Simulation summary

LDA gives a neutral Ge-site vacancy (V_Ge) in GeO4Pb (space group Pmn21) (24 atoms/cell) a mean outward NN displacement Δr around the defect of 0.106 Å and a greatest distance moved by any host atom of 0.323 Å.
HSE06@PBE predicts that AlGaAs2 (aluminum gallium arsenide) (space group Cm) has a computed smallest direct gap of 1.732 eV.
LDA gives a neutral Zn interstitial in MgZn2O3 (space group P3m1) (36-atom cell, from the pure elements) (remark: doubtful: it includes the strain energy of another functional's geometry) a formation energy E_f of 3.2 eV.
WC predicts that a (100) film of ZrO2 (about 9 Å thick, with Ti for the outermost Zr) has an electron affinity of 4.3 eV.